Calculated properties

MEAM (force field) predicts that MoPt2 in Immm ([100] axis strained by -1.5%, remaining dimensions unchanged) (remark: without LO-TO splitting) has a highest-frequency Γ mode without LO–TO splitting of 212 cm⁻¹.
HISS+SOC predicts that CdCu2Se2SiTe2 in C2 has a computed band gap of 1.70 eV.
hybrid DFT (HSE06) gives CuGe3NiO8 in Cm a shortest O nearest-neighbour distance of 1.821 Å and a maximum first-shell bond length around oxygen of 2.114 Å.
r2SCAN+SOC gives Al3Au5 in Cmmm (remark: doubtful: it includes the strain energy of another functional's geometry) a ΔE_f of -0.26 eV atom⁻¹.
GW (G₀W₀@PBEsol) predicts that RbSi in P-62m has a computed smallest direct gap of 2.456 eV.
r2SCAN+SOC gives Mo2Ru2CN in Pm an atomic volume of 11.5 A^3/atom.
DFT (PBEsol) predicts that paramontroseite O2V (-2.4% (010) biaxial strain) (remark: without LO-TO splitting) has a highest-frequency Γ mode without LO–TO splitting of 670 cm⁻¹. When unstrained O2V (low-temperature phase, P21/c) is measured, the highest zone-centre phonon is 710 cm⁻¹ (infrared-active, E perpendicular to a_m, infrared spectroscopy).
DFT (r2SCAN) gives MgSbSe2I in C2/m (-1.6% uniaxial strain along [100]) a static relative permittivity of 23.8.